## Al3NPSb (space group Cm)
PET-OMAD-S (machine-learned potential) results
volume: 18.3 Å³/atom

## rhombohedral ordered Sn₀.₅Ge₀.₅Se₀.₅Te₀.₅ (space group R3m)
r2SCAN+SOC results
remark: doubtful: the gap is so narrow that the bands may be inverted
electron effective mass: 0.12 m_e

## cubic W₄GaS₈(001) surface (space group F-43m), 4.9 Å film
GGA-PBE results
surface energy: 0.43 J/m2

## tetragonal BaIn₄(100) surface (space group I4/mmm), 7.4 Å film
GGA-PBEsol results
density of states within about 0.2 eV of the Fermi level: 0.730 states/eV per atom

## hexagonal TaMoCN(11-20) surface (space group P-6m2), 9.0 Å film
GGA-PBEsol results
mean distance to the nearest neighbour: 2.054 Å
distance between the film's outermost nuclei: 7.803 Å
shortest distance between two atoms: 2.006 Å

## rock-salt TiN (space group Fm-3m), neutral Ti vacancy, 32-atom cell, N-rich
PET-OMat-S (machine-learned potential) results
formation energy: -0.21 eV

## cubic Cu₃Ni (space group Pm-3m)
PW91 results
remark: doubtful: it includes the strain energy of another functional's geometry
energy of mixing from Cu and Ni in the Fm-3m structure: 14.97 meV/atom

## α-cristobalite SiO2 (space group P41212), (100) surface, 7.6 Å film
BLYP results
electron affinity: 2.23 eV
measured: SiO2 (phase not stated): electron affinity 0.9 eV

## demicheleite-(I) (BiSI), Se replacing I, 1 in 8
LDA results
net spin moment of the cell: 1 μB
largest spin moment on one atom: 0.730 μB

## rhombohedral SrTiNi₂Sb₂ (space group R3m)
GGA-PBE results
density of states within about 0.2 eV of the Fermi level: 0.316 states/eV per atom

## triclinic MnS₂ (space group P-1)
PET-OMat-S+D3(BJ) (machine-learned potential) results
bulk modulus: 51 GPa
measured: MnS2 (hauerite, Pa-3): bulk modulus 76 GPa (static compression)

## trigonal BaAg₂S₂(11-20) surface (space group P-3m1), 8.6 Å film
r2SCAN+D4 results
ionization potential: 4.12 eV